Computed values

Pd₃Au₂In₂Sn (space group R3m); PET-OMAD-S (machine-learned potential); volume 18.7 Å³ per atom
Pd₁₀SeS (space group P1̄); HSE06 hybrid DFT; DOS near EF (about ±0.4 eV) 0.484 states/eV per atom
Y₂RuNi₃Ga₄ (space group P4̄m2), substitutional Al impurity at the Ga site (site 2 of 3), substituted fraction x = 1/16; HSE06 hybrid DFT; DOS near EF (about ±0.4 eV) 0.409 states/eV per atom
La₃RhSe₂ (space group I4/mmm); PET-MAD-S 1.6 (machine-learned potential); shear modulus (VRH average) 29.63 GPa; isotropic Young's modulus in the Voigt–Reuss–Hill (VRH) scheme 76.99 GPa; elastic tensor component C11 90.98 GPa; elastic tensor component C12 61.64 GPa; elastic tensor component C13 31.95 GPa; elastic tensor component C33 144.0 GPa
SrNiAs₂ (space group C2/c), substitutional P impurity at the As site (4-fold site), substituted fraction x = 1/16; HSE06 hybrid DFT; DOS near EF (about ±0.4 eV) 0.294 states/eV per atom
TiMo₃(0 1 0) slab (space group Cmmm), slab thickness = 11.2 Å; r2SCAN+SOC; γ_surf 2.74 J/m²
Ag2CdSiS2Se2 (space group P1); r2SCAN meta-GGA; electron effective mass m* 0.17 m_0
HfZr₃Ti₂N₄ (space group Cm); r2SCAN meta-GGA; formation energy from the elements -1.68 eV atom⁻¹
Ti₈Sn (space group I4/mmm), neutral vacancy on the Ti sublattice (next to 1 Sn and 11 Ti), Sn-rich case, periodic cell with 27 atoms; DFT-LDA (remark: doubtful: it includes the strain energy of another functional's geometry); ΔEf 2.58 eV
TiFe₂Al₅ (space group I4/mmm), substitutional Cd impurity at the Al site (13-fold site), substituted fraction x = 1/20; WC (remark: doubtful: it includes the strain energy of another functional's geometry); ΔE_sub 1.07 eV
Co2PdNi (space group P-6m2), (11-20) surface, 6.4 Å film; DFT (PBEsol); DOS near EF (about ±0.2 eV) 1.190 states/eV per atom; spin polarization P close to the Fermi level -74.95 %; highest spin moment of any atom 2.000 μ_B
Al4Zr2C5 (space group R-3m), Hg substituting for Al (site 1 of 2), 25% Hg; r2SCAN meta-GGA; length of lattice vector a 3.345 Å; unit cell dimension c 44.30 Å; mean dopant-site bond length (CN = 4) 2.280 Å; relative change in volume per atom 8.266 %